According to hybrid DFT (HSE06), lanthanum substituting for hafnium (LaHf) in monoclinic hafnium(IV) oxide (net spin moment: 2 μB for charge +1, 1 μB for charge 0) (remark: the same atoms are lower as another defect; such values missed their lab check) has an effective phonon frequency ħΩ for charge state +1 in the +1/0 configuration coordinate diagram of 30 meV, a Franck–Condon shift dFC in charge state 0, from the geometry of charge state +1 of 1.48 eV, a Huang–Rhys S of the final charge state 0 after a vertical transition at the geometry of charge state +1 of 41, an effective phonon frequency ħΩ for charge state 0 in the +1/0 configuration coordinate diagram of 32 meV and a PL FWHM (0 K, electron capture, initial charge +1) of 0.63 eV.